First-principles data

Calculations on orthorhombic RuSb [Pnma] (grain-boundary-free, perfectly rough surfaces (p = 0), orientationally averaged) with r2SCAN + a Boltzmann size-effect model (remark: not checked against measurements; its bulk resistivity comes from a calculation that missed its lab check) yield a resistivity of a 5 nm wide square wire at 295 K of 94.7 μΩ cm, a resistivity of a 10 nm wide square wire at 295 K of 80.7 μΩ cm, a resistivity of a 20 nm wide square wire at 295 K of 74.0 μΩ cm and a resistivity of a 50 nm wide square wire at 295 K of 70.2 μΩ cm. Calculations on hexagonal Laves phase ScOs$_{2}$ (grain-boundary-free, perfectly rough surfaces (p = 0), orientationally averaged) with r2SCAN + a Boltzmann size-effect model (remark: not checked against measurements; its bulk resistivity comes from a calculation that missed its lab check; the mean free path is too short for Boltzmann transport to be reliable) yield a resistivity of a 5 nm wide square wire at 295 K of 110 μΩ cm, a resistivity of a 10 nm wide square wire at 295 K of 95.0 μΩ cm, a resistivity of a 20 nm wide square wire at 295 K of 88.0 μΩ cm and a resistivity of a 50 nm wide square wire at 295 K of 84.0 μΩ cm. Calculations on Ti3B4 [Immm] (averaged over orientations, single crystal with fully diffuse surfaces) with r2SCAN + a Boltzmann size-effect model (remark: not checked against measurements; its bulk resistivity comes from a calculation that missed its lab check) yield a resistivity of a 5 nm wide square wire at 295 K of 49.2 μΩ cm, a resistivity of a 10 nm wide square wire at 295 K of 31.8 μΩ cm, a resistivity of a 20 nm wide square wire at 295 K of 23.0 μΩ cm and a resistivity of a 50 nm wide square wire at 295 K of 17.8 μΩ cm. With r2SCAN + a Boltzmann size-effect model, we obtain for tetragonal Os$_{2}$Al$_{3}$ [I4/mmm] (grain-boundary-free, perfectly rough surfaces (p = 0), orientationally averaged) (remark: not checked against measurements; its bulk resistivity comes from a calculation that missed its lab check) a resistivity of a 5 nm wide square wire at 295 K of 67.4 μΩ cm, a resistivity of a 10 nm wide square wire at 295 K of 43.7 μΩ cm, a resistivity of a 20 nm wide square wire at 295 K of 31.7 μΩ cm and a resistivity of a 50 nm wide square wire at 295 K of 24.7 μΩ cm. With r2SCAN + a Boltzmann size-effect model, we obtain for C54 TiGe$_{2}$ [Fddd] ((100)-oriented top face, current direction [011], single-crystalline, specularity p = 0, setting with a < b < c) (remark: not checked against measurements; its bulk resistivity comes from a calculation that missed its lab check) a resistivity of a 5 nm wide square wire at 295 K of 52.6 μΩ cm, a resistivity of a 10 nm wide square wire at 295 K of 32.9 μΩ cm and a resistivity of a 20 nm wide square wire at 295 K of 23.1 μΩ cm. Calculations on orthorhombic Pd$_{2}$B [Pnnm] (J ⟂ [010] within the (101) surface plane, single crystal, Fuchs-Sondheimer-type diffuse surfaces with p = 0) with r2SCAN + a Boltzmann size-effect model (remark: not checked against measurements; its bulk resistivity comes from a calculation that missed its lab check) yield a resistivity of a 5 nm wide square wire at 295 K of 56.5 μΩ cm, a resistivity of a 10 nm wide square wire at 295 K of 34.5 μΩ cm and a resistivity of a 20 nm wide square wire at 295 K of 23.6 μΩ cm. Calculations on AlB2-type ScB$_{2}$ (J ∥ [$\bar{1}$2$\bar{1}$0] on (10$\bar{1}$0), single crystal, Fuchs-Sondheimer-type diffuse surfaces with p = 0) with r2SCAN + a Boltzmann size-effect model (remark: not checked against measurements; its bulk resistivity comes from a calculation that missed its lab check) yield a resistivity of a 5 nm wide square wire at 295 K of 27.0 μΩ cm, a resistivity of a 10 nm wide square wire at 295 K of 17.5 μΩ cm and a resistivity of a 20 nm wide square wire at 295 K of 12.7 μΩ cm. With r2SCAN + a Boltzmann size-effect model, we obtain for cubic Cu$_{2}$HfIn [Fm$\bar{3}$m] (J ⟂ [10$\bar{1}$] within the (111) surface plane, single crystal, Fuchs-Sondheimer-type diffuse surfaces with p = 0) (remark: not checked against measurements; its bulk resistivity comes from a calculation that missed its lab check) a resistivity of a 5 nm wide square wire at 295 K of 38.4 μΩ cm, a resistivity of a 10 nm wide square wire at 295 K of 25.2 μΩ cm and a resistivity of a 20 nm wide square wire at 295 K of 18.6 μΩ cm.